Simulation summary

HISS gives TaHf2S4TeSe in Cm (remark: doubtful: it includes the strain energy of another functional's geometry) a mixing enthalpy with respect to Cm TaHf2S4Se2 and Cm TaHf2S4Te2 of -5.685 meV/atom.